Q: What does DFT (PBEsol) give for Mg2AgPd2Sn (C2/m) (remark: doubtful: the reference from which the result counts may be unsound)?
A: The mixing enthalpy with respect to P-3m1 Mg2Pd3Sn and P-3m1 Mg2Ag3Sn is -9.244 meV/atom.